DFT results

(101)-oriented alpha-cristobalite SiO2 with 4.9 Q3 Si-OH surface sites per nm², band of the antisymmetric deformation of CH3 bonded to Al (4 modes per cell) at the reacting site after the step Hf-O-H* + AlMe3 → Hf-O-AlMe2* + CH4 (earlier: HfCl4 binds at O-H and loses Cl as HCl, then H2O replaces the grafted group's Cl with OH, releasing HCl (three times)), in-plane cell area of 1.6 nm² | rev-vdW-DF2 (remark: such values missed their lab check in r2SCAN+rVV10; the product may have lower forms) | intensity-weighted average harmonic wavenumber 1404 1/cm
β-Si3N4(0001) with surface densities of 6.0 nm⁻² for NH2 and 6.0 nm⁻² for NH, loss peak (mostly the scissor of NH2 bonded to Si) in the infrared difference spectrum (after less before, reacting groups only, field normal to the surface, 20 cm-1 line width) of the step N-H* + HfI4 → N-HfI3* + HI, in-plane cell area of 1.5 nm² | r2SCAN+rVV10 (remark: such values missed their lab check in r2SCAN+rVV10; the product may have lower forms) | vibrational frequency in the harmonic approximation 1540 1/cm